First-principles data

PET-OMat-S (machine-learned potential) run on hexagonal Ag6 Al1 Ba2 Ga3 [P-6m2] finished: bulk modulus = 52 GPa
PBEsol run on tetragonal Ca1 Mg2 N1 P1 [P4/mmm] finished: bulk modulus = 84 GPa